DFT results

compound & space group & functional & remark & result \\
\hline
TlPb2Nb3O10 & C2/m & r2SCAN & - & highest hole effective mass in any crystal direction 8.99 mₑ; energy separation between the highest and second-highest valence bands at the VBM k-point 0.08 eV; minimum energy separation to the next conduction band for states near the CBM 0.00 eV; minimum energy spacing between the highest and second-highest valence bands near the band edge 0.00 eV; abs(E$_c$↑ − E$_c$↓) 0.00 eV; energy separation between the VBM and the opposite-spin valence band edge 0.00 eV \\
trigonal RbK₂LuV₂O₈ & P-3m1 & r2SCAN & - & highest hole effective mass in any crystal direction 6.28 mₑ; energy separation between the highest and second-highest valence bands at the VBM k-point 0.15 eV; minimum energy separation to the next conduction band for states near the CBM 0.00 eV; minimum energy spacing between the highest and second-highest valence bands near the band edge 0.00 eV \\
lanthanum oxytelluride & No. 139 & r2SCAN & - & highest hole effective mass in any crystal direction 2.42 mₑ; m*$_{DOS}$,h 3.34 mₑ; energy separation between the highest and second-highest valence bands at the VBM k-point 1.12 eV; minimum energy spacing between the highest and second-highest valence bands near the band edge 0.00 eV \\
Rb$_2$Sn$_2$Te$_3$ & No. 199 & PBE & - & highest hole effective mass in any crystal direction 0.92 mₑ; m*$_{DOS}$,h 0.82 mₑ; energy separation between the highest and second-highest valence bands at the VBM k-point 1.02 eV; minimum energy spacing between the highest and second-highest valence bands near the band edge 0.86 eV; electron Fermi surface complexity factor 6.4 \\
rhombohedral chromium(III) sulfide & - & r²SCAN+rVV10 & - & highest hole effective mass in any crystal direction 1.10 mₑ; energy separation between the highest and second-highest valence bands at the VBM k-point 0.09 eV; minimum energy separation to the next conduction band for states near the CBM 0.00 eV; minimum energy spacing between the highest and second-highest valence bands near the band edge 0.03 eV \\
TlPb$_2$Ta$_3$O$_{10}$ & No. 123 & a calculation of effective masses (r²SCAN on HSE06's structure, without spin-orbit coupling) & - & highest hole effective mass in any crystal direction 6.01 mₑ; energy separation between the highest and second-highest valence bands at the VBM k-point 0.20 eV; minimum energy separation to the next conduction band for states near the CBM 0.14 eV; minimum energy spacing between the highest and second-highest valence bands near the band edge 0.13 eV \\
CuTe$_2$I & No. 14 & r²SCAN+rVV10 & - & highest hole effective mass in any crystal direction 2.12 mₑ; energy separation between the highest and second-highest valence bands at the VBM k-point 0.25 eV; minimum energy separation to the next conduction band for states near the CBM 0.00 eV; minimum energy spacing between the highest and second-highest valence bands near the band edge 0.00 eV \\
KCrTe & No. 129 & r²SCAN+rVV10 & or more & highest hole effective mass in any crystal direction 50 mₑ \\
AgLuS$_2$ & No. 109 & r2SCAN & - & highest hole effective mass in any crystal direction 3.40 mₑ; energy separation between the highest and second-highest valence bands at the VBM k-point 0.00 eV; minimum energy separation to the next conduction band for states near the CBM 0.34 eV; minimum energy spacing between the highest and second-highest valence bands near the band edge 0.00 eV \\
YSI & No. 59 & r²SCAN+rVV10 & - & highest hole effective mass in any crystal direction 1.30 mₑ; energy separation between the highest and second-highest valence bands at the VBM k-point 0.20 eV; minimum energy separation to the next conduction band for states near the CBM 0.08 eV; minimum energy spacing between the highest and second-highest valence bands near the band edge 0.00 eV; abs(E$_c$↑ − E$_c$↓) 0.00 eV; energy separation between the VBM and the opposite-spin valence band edge 0.00 eV \\
Hg$_4$As$_2$BrCl & No. 51 & r²SCAN+rVV10 & - & highest hole effective mass in any crystal direction 3.60 mₑ; energy separation between the highest and second-highest valence bands at the VBM k-point 0.20 eV; minimum energy separation to the next conduction band for states near the CBM 1.03 eV; minimum energy spacing between the highest and second-highest valence bands near the band edge 0.00 eV; abs(E$_c$↑ − E$_c$↓) 0.00 eV; energy separation between the VBM and the opposite-spin valence band edge 0.00 eV \\
TcSeS & F-43m & r2SCAN & - & highest hole effective mass in any crystal direction 0.53 mₑ; m*$_{DOS}$,h 1.08 mₑ; energy separation between the highest and second-highest valence bands at the VBM k-point 0.00 eV; minimum energy spacing between the highest and second-highest valence bands near the band edge 0.00 eV \\
silicon disulfide & No. 115 & r2SCAN & or more & highest hole effective mass in any crystal direction 50 mₑ \\
RbAg$_3$Se$_2$ & No. 12 & r²SCAN+rVV10 & - & highest hole effective mass in any crystal direction 5.76 mₑ; energy separation between the highest and second-highest valence bands at the VBM k-point 0.25 eV; minimum energy separation to the next conduction band for states near the CBM 1.25 eV; minimum energy spacing between the highest and second-highest valence bands near the band edge 0.02 eV; mean effective mass m* of the heavier charge carrier 0.72 mₑ; e–h directional contrast 10.7 \\
Na$_2$MoSe$_4$ & No. 121 & r2SCAN & - & highest hole effective mass in any crystal direction 0.98 mₑ; energy separation between the highest and second-highest valence bands at the VBM k-point 0.00 eV; minimum energy separation to the next conduction band for states near the CBM 0.23 eV; minimum energy spacing between the highest and second-highest valence bands near the band edge 0.00 eV; mean effective mass m* of the heavier charge carrier 0.93 mₑ \\
LiBa2AlS4 & P21/m & r²SCAN+rVV10 & - & highest hole effective mass in any crystal direction 8.89 mₑ; energy separation between the highest and second-highest valence bands at the VBM k-point 0.21 eV; minimum vertical separation between the two lowest conduction bands near the CBM 1.08 eV; minimum energy spacing between the highest and second-highest valence bands near the band edge 0.09 eV \\